DFT results

crystal  case  method  remark  κ_lat at 300 K with boundary scattering (L = 20 nm) [W m⁻¹ K⁻¹]  κ_lat at 300 K with boundary scattering (L = 100 nm) [W m⁻¹ K⁻¹]  κ_lat at 300 K with boundary scattering (L = 1000 nm) [W m⁻¹ K⁻¹]
monoclinic HfO2  substitutional C impurity at the Hf site (C(Hf)), q = -4, C relaxed into a vacancy–C_i-like complex, phonon–electron scattering omitted, n_def = 1 × 10^20 cm^-3, directional avg.  HSE06 (partly with r²SCAN force constants) + T-matrix and Boltzmann transport  the same calculation in r2SCAN missed its lab check on dopants that give free carriers; the defect's scattering is probably a little low; the host's anharmonic force constants fit less well than usual  4.02  5.56  7.47